First-principles data

When Ti₂STe₃ in Pm, No. 6 is calculated with r2SCAN+rVV10, the volume per atom is 25.9 Å³/atom.
When In₆NSb₅ in Pmm2, No. 25 is calculated with DFT-PBEsol, the volume per atom is 30.6 Å³/atom.